[SevenNet-0+D3(BJ) (machine-learned potential)] ThTeF2 [#59]: shear modulus (VRH average) = 30.02 GPa, Young's modulus E in the Hill approximation = 80.71 GPa, ν (Hill average) = 0.344, vL (polycrystal) = 3.839 km s⁻¹, speed of sound (shear waves, polycrystal) = 1.872 km s⁻¹, elastic-constant Debye temperature TD = 233.5 K
[DFT-PBEsol] Sr4O2SBr2 [#12]: shear modulus (VRH average) = 9.40 GPa, Young's modulus E in the Hill approximation = 24.92 GPa, ν (Hill average) = 0.326, vL (polycrystal) = 2.988 km s⁻¹, speed of sound (shear waves, polycrystal) = 1.518 km s⁻¹
[PET-OMAD-S (machine-learned potential)] B2 MgTl: shear modulus (VRH average) = 10.45 GPa, Young's modulus E in the Hill approximation = 28.74 GPa, elastic stiffness constant C11 = 52.99 GPa, elastic stiffness constant C12 = 30.88 GPa, elastic stiffness constant C44 = 10.07 GPa, ν (Hill average) = 0.375
[DFT-PBEsol] BeZnS2 [#31]: shear modulus (VRH average) = 47.17 GPa, Young's modulus E in the Hill approximation = 119.7 GPa, frequency of the highest optical mode at Γ in the computed cell = 587.9 1/cm, ν (Hill average) = 0.269, vL (polycrystal) = 6.553 km s⁻¹, speed of sound (shear waves, polycrystal) = 3.682 km s⁻¹
[MACE-MPA-0 (machine-learned potential)] ordered Zr0.75Hf0.25Si [#6]: shear modulus (VRH average) = 103.1 GPa, Young's modulus E in the Hill approximation = 251.3 GPa, ν (Hill average) = 0.219, vL (polycrystal) = 6.534 km s⁻¹, speed of sound (shear waves, polycrystal) = 3.918 km s⁻¹, elastic-constant Debye temperature TD = 497.5 K
[PET-OMat-S (machine-learned potential)] In5N3P2 [#166]: shear modulus (VRH average) = 42.73 GPa, Young's modulus E in the Hill approximation = 113.2 GPa, elastic stiffness constant C11 = 159.1 GPa, elastic stiffness constant C12 = 96.04 GPa, elastic stiffness constant C13 = 76.27 GPa, elastic stiffness constant C33 = 157.2 GPa
[DFT-PBEsol] RbOsF6 [#166]: shear modulus (VRH average) = 6.47 GPa, Young's modulus E in the Hill approximation = 16.86 GPa, elastic stiffness constant C11 = 26.40 GPa, elastic stiffness constant C12 = 12.12 GPa, elastic stiffness constant C13 = 6.53 GPa, elastic stiffness constant C33 = 26.06 GPa
[SevenNet-l3i5 (machine-learned potential)] ordered Sn0.4Si0.1Ge0.5 [#44]: shear modulus (VRH average) = 17.48 GPa, Young's modulus E in the Hill approximation = 47.67 GPa, frequency of the highest optical mode at Γ in the computed cell = 321.8 1/cm, formation energy referenced to the Imm2 phases of Sn2Si3 and Sn2Ge3 = -12.90 meV/atom, ν (Hill average) = 0.363, hardness (Vickers, empirical estimate) = 2.640 GPa
[DFT-r2SCAN] GaAl5P3Bi3 [#25]: shear modulus (VRH average) = 35.86 GPa, Young's modulus E in the Hill approximation = 89.84 GPa, ν (Hill average) = 0.253, vL (polycrystal) = 4.651 km s⁻¹, speed of sound (shear waves, polycrystal) = 2.676 km s⁻¹, elastic-constant Debye temperature TD = 300.4 K
[SevenNet-0 (machine-learned potential)] Cu2MnSnTeSe3 [#8]: shear modulus (VRH average) = 11.61 GPa, Young's modulus E in the Hill approximation = 32.25 GPa, ν (Hill average) = 0.389, vL (polycrystal) = 3.442 km s⁻¹, speed of sound (shear waves, polycrystal) = 1.467 km s⁻¹, elastic-constant Debye temperature TD = 167.5 K
[DFT-r2SCAN] Ca2FeO3 [#71] (remark: doubtful): shear modulus (VRH average) = 64.01 GPa, Young's modulus E in the Hill approximation = 157.9 GPa, maximum spin magnetic moment on a single atom = 3.432 μ_B, ν (Hill average) = 0.234, vL (polycrystal) = 6.803 km s⁻¹, speed of sound (shear waves, polycrystal) = 4.010 km s⁻¹
[MACE-MPA-0 (machine-learned potential)] TaAg2Cu3 [P4mm]: shear modulus (VRH average) = 36.55 GPa, Young's modulus E in the Hill approximation = 99.04 GPa, elastic stiffness constant C11 = 165.1 GPa, elastic stiffness constant C12 = 77.80 GPa, elastic stiffness constant C13 = 102.5 GPa, elastic stiffness constant C33 = 128.8 GPa
[SevenNet-0 (machine-learned potential)] ScIr2Ga4 [R-3m]: shear modulus (VRH average) = 22.88 GPa, Young's modulus E in the Hill approximation = 65.10 GPa, elastic stiffness constant C11 = 199.6 GPa, elastic stiffness constant C12 = 145.1 GPa, elastic stiffness constant C13 = 104.2 GPa, elastic stiffness constant C33 = 173.1 GPa
[PET-OMat-S (machine-learned potential)] Nb5Cr [#65]: shear modulus (VRH average) = 23.68 GPa, Young's modulus E in the Hill approximation = 68.05 GPa, ν (Hill average) = 0.437, vL (polycrystal) = 5.041 km s⁻¹, speed of sound (shear waves, polycrystal) = 1.690 km s⁻¹, elastic-constant Debye temperature TD = 221.6 K
[DFT-PBEsol] Fr2MnI5Cl [#107]: shear modulus (VRH average) = 5.38 GPa, Young's modulus E in the Hill approximation = 13.70 GPa, frequency of the highest optical mode at Γ in the computed cell = 311.7 1/cm, maximum spin magnetic moment on a single atom = 3.047 μ_B, formation energy referenced to the Fm-3m phases of Fr2MnCl6 and Fr2MnI6 = 6.732 meV/atom, ν (Hill average) = 0.273
[MACE-MPA-0 (machine-learned potential)] BaNiSnSb [Cmcm]: shear modulus (VRH average) = 21.37 GPa, Young's modulus E in the Hill approximation = 56.53 GPa, ν (Hill average) = 0.323, vL (polycrystal) = 3.458 km s⁻¹, speed of sound (shear waves, polycrystal) = 1.770 km s⁻¹, elastic-constant Debye temperature TD = 197.8 K